SnSi3O8 [Fmm2]
functional: MACE-MPA-0 (machine-learned potential)
remark: without LO-TO splitting
highest Γ-point phonon frequency: 1154 cm^-1

HfSSe, sheet
functional: PET-OMat-S (machine-learned potential)
remark: without LO-TO splitting
highest Γ-point phonon frequency: 300 cm^-1